Calculated properties

vanadium Σ5(310) tilt boundary with carbon and nitrogen impurities; our DFT code (PBE); solute segregation energy ΔE_seg -1.14 eV per solute; embrittling potency of the solute -0.685 eV per solute; expansion normal to the grain boundary 0.292 angstrom
Fe Σ5(210) STGB with P segregation; our DFT code (PBE); solute segregation energy ΔE_seg -1.00 eV per solute; embrittling potency of the solute 0.142 eV per solute; segregation energy of the most weakly bound solute -1.00 eV; expansion normal to the grain boundary 0.838 angstrom
Cu Σ5(310) STGB with Nb segregation; our DFT code (PBE); solute segregation energy ΔE_seg -1.22 eV per solute; embrittling potency of the solute -0.954 eV per solute; segregation energy of the most weakly bound solute -1.22 eV; expansion normal to the grain boundary 0.983 angstrom
Σ3(111) grain boundary in iron decorated with tungsten and zirconium; our DFT code (PBE); solute segregation energy ΔE_seg -0.966 eV per solute; expansion normal to the grain boundary 1.49 angstrom
Co Σ5(310) with Y; DFT-PBE; solute segregation energy ΔE_seg -2.26 eV per solute; segregation energy of the most weakly bound solute -2.26 eV; expansion normal to the grain boundary 1.38 angstrom
Σ3(111) V boundary containing Ni solute; DFT-PBE; solute segregation energy ΔE_seg -0.349 eV per solute; embrittling potency of the solute -0.082 eV per solute; segregation energy of the most weakly bound solute -0.349 eV; expansion normal to the grain boundary 0.459 angstrom
Ru Σ7(21-30) GB + Hf; VASP (PBEsol); solute segregation energy ΔE_seg -2.27 eV per solute; embrittling potency of the solute -0.284 eV per solute; segregation energy of the most weakly bound solute -2.27 eV; expansion normal to the grain boundary 0.863 angstrom
iron Σ5(310) tilt boundary with carbon and molybdenum impurities; our DFT code (PBE); solute segregation energy ΔE_seg -0.899 eV per solute; embrittling potency of the solute -0.497 eV per solute; expansion normal to the grain boundary 0.927 angstrom